Simulation summary

Compound  System  Functional  Remark  Length of the shortest adsorbate-to-surface F-Ta bond [Å]
F₂ adsorbed at the bare (100) face of cubic TaN, distorted  coverage 0.65 per nm², reacted: split into 2 × F (on Ta), 1 F-F bond opened  vdW-DF2  the thin slab distorts; the surface is metastable, as it has a lower form  1.93
F(ads) on amorphous Ta₂O₅, OH coverage 4.7 groups/nm²  coverage 0.79 per nm²  r2SCAN+rVV10  one small patch, and a learned potential made the glass; the surface is metastable, as it has a lower form  1.91